We ran GGA-PBE on LuCo2B [P6222] and found that its calculated gap between occupied and unoccupied bands at the sampled k-points (may overestimate the band gap, reported as 0 below 0.1 eV) is 0.00 eV.
We ran MACE-MPA-0 (machine-learned potential) on In2GaAlO4 [P-6m2] (remark: without LO-TO splitting) and found that its highest optical phonon frequency at Γ is 585 1/cm.